Simulation summary

| formula | space group | theory | remark | result |
|---|---|---|---|---|
| Na₃InSb₂ | P2₁/c | r²SCAN+rVV10 shifted to the HSE06 gap | - | long-wavelength refractive index 3.34; ε_∞ 11.2; n at 589 nm 3.78; long-wavelength birefringence 0.107; double refraction for 589 nm light 0.276; direct-transition absorption onset at α = 1 × 10⁴ cm⁻¹ 1.12 eV |
| LaCoGa2 | Cmcm | r2SCAN | metallic, and in good metals electrons carry most of the heat | Pugh's ratio B/G 2.82; longitudinal wave velocity 3.97 km/s; transverse wave speed c_T 1.95 km/s; average sound velocity 2.19 km/s; Debye temp. 245 K; lower limit of lattice thermal conductivity 0.62 W m⁻¹ K⁻¹ |
| C19H18ClNO | P-1 | r²SCAN+rVV10 | - | electron mass 6° off the a-axis 6.7 mₑ; electron effective mass at 12° from the normal to the ac plane 27 mₑ |
| AcMnO₄ | I4₁/amd | r²SCAN+U shifted to the HSE06 gap | - | direct-transition absorption onset at α = 1 × 10⁴ cm⁻¹ 3.13 eV; computed excess of the optical onset over the energy gap 0.10 eV; direct-transition absorption onset at α = 10 × 10⁴ cm⁻¹ 3.13 eV; direct-transition absorption coefficient α(589 nm) 0.00 per μm; limiting efficiency of a 0.5-micrometre-thick solar cell based on the direct absorption spectrum 3.0 % |